First-principles data

When Hf<sub>3</sub>TiN<sub>4</sub> in Cmmm (ε<sub>biax</sub> = -1% in the (100) plane) is calculated with PBE, the density of states within about 0.2 eV of the Fermi level is 0.361 states/eV per atom, the energy relative to the unstrained cell is 3.868 meV/atom and the mean in-plane stress, positive in tension is -5.446 GPa.